{"formula": "the aqueous cleavage of the Si-N bond of Si(OH)3-NHSi(CH3)3 (a cluster model of SiCN) by acid hydrolysis with H3O⁺", "case": "3 further explicit waters, etchant at 1 mol/L, associative path", "xc": "LC-ωPBE-D3(BJ)/SMD//B3LYP-D4", "remark": "this method missed its lab check; ωB97M-V's Si-N barriers are far below those from measured etch rates", "Gibbs free energy barrier at 25 °C (largest rise from the reactants or any preceding minimum) [kJ/mol]": 41.5, "log10 of the Eyring rate constant per bond (s⁻¹) at 25 °C and 1 M etchant": 5.5}